r²SCAN predicts that intermetallic LaY2Ag6 in P6/mmm, hexagonal has a real part of the dielectric constant at a wavelength of 633 nm of -11 and an imaginary part of the dielectric function at 633 nm of 9.3.

r2SCAN+rVV10 predicts that Tl2TaBr2Cl4 in C2/m has an energy separation to the next valence band of the same spin of 2.43 eV.

r²SCAN predicts that Ni4As3Se5 in R3, rhombohedral has a 3d-projected electron count per Ni site in the occupied bands of 8.7, a nickel 3d band centre (filled states only, Fermi level at zero) of -2.54 eV, a 4s-projected electron count per As site in the occupied bands of 1.8, an arsenic 4s band centre (filled states only, Fermi level at zero) of -11.07 eV, a 4p-projected electron count per As site in the occupied bands of 3.4 and an arsenic 4p band centre (filled states only, Fermi level at zero) of -3.89 eV.

r²SCAN predicts that Mg2Ni3Cu in R-3m has an average net Bader charge per Mg atom of 1.59 e, an average net Bader charge per Ni atom of -0.84 e and an average net Bader charge per Cu atom of -0.66 e.

r²SCAN predicts that Pd3CuAl4 in R3 has a ħω_p (intraband, unscreened) of 4.83 eV, a smallest principal value of unscreened ħω_p of 4.41 eV, a lowest bulk plasmon energy of 17.98 eV, a solar absorptivity of the opaque material of 44 %, a T_vis of a 10 nm film of 26 % and a width of the hyperbolic region of 0.00 eV.

r²SCAN predicts that the cesium rubidium thallium fluoride CsRbTlF3 in P21/m, monoclinic has an electron band mass of 0.80 mₑ.

r²SCAN predicts that Mg2CuAu4 in I4/mmm has an interband imaginary permittivity ε″ at 0.5 eV of 125, an interband imaginary permittivity ε″ at 0.75 eV of 72, an interband imaginary permittivity ε″ at 1 eV of 41, an interband imaginary permittivity ε″ at 1.25 eV of 22, an interband imaginary permittivity ε″ at 1.5 eV of 17 and an interband imaginary permittivity ε″ at 2 eV of 12.

r²SCAN predicts that Zr4C3N in Pm-3m has a shear modulus G of 184 GPa, an elastic modulus of 440 GPa, a Poisson's ratio of 0.20, a calculated density of 6.72 g/cm3, a bulk modulus of elasticity of 241 GPa and a universal anisotropic index of 0.01.

r²SCAN gives intermetallic Ba5Pt5Zn2 in C2/m, monoclinic a calculated SOC-corrected band gap of 0.00 eV.

r2SCAN+rVV10 predicts that the barium strontium indium nitride BaSr2InN in P4/mmm, tetragonal has an atomic volume of 30.9 Å3/atom.

r²SCAN predicts that the hafnium niobium copper silicide HfNbCu2Si4 in P4mm, tetragonal has a shear modulus G of 109 GPa, an elastic modulus of 266 GPa, a Poisson's ratio of 0.22, a calculated density of 7.31 g/cm3, a bulk modulus of elasticity of 157 GPa and a universal anisotropic index of 0.33.

r²SCAN gives Ca3IrIn in Fmmm a smallest indium–indium separation d_min of 2.79 Å and a Ca–Ir nearest-neighbor distance of 2.88 Å.

r²SCAN gives Y6Ge3SeS2 in C2/m a ΔHf of -1.67 eV per atom.

r2SCAN+rVV10 predicts that Tl3Y2BiS6 in C2/m has a 6s-projected electron count per Tl site in the occupied bands of 1.9, an occupied Tl 6s band centre relative to the VBM of -4.56 eV, a 6p-projected electron count per Tl site in the occupied bands of 0.9, a 4d-projected electron count per Y site in the occupied bands of 1.7, a 6s-projected electron count per Bi site in the occupied bands of 2.0 and an occupied Bi 6s band centre relative to the VBM of -10.23 eV.

r2SCAN+rVV10 gives intermetallic YAgBi2 in P4/nmm, tetragonal an Y 4d contribution to N(EF) in states per eV per Y atom of 0.32, an Ag 4d contribution to N(EF) in states per eV per Ag atom of 0.054, a Bi 6s contribution to N(EF) in states per eV per Bi atom of 0.026 and a Bi 6p contribution to N(EF) in states per eV per Bi atom of 0.46.

r²SCAN gives the rubidium strontium uranium oxide Rb4Sr3UO8 in R-3m, rhombohedral an energy separation between the two highest valence bands of 0.00 eV.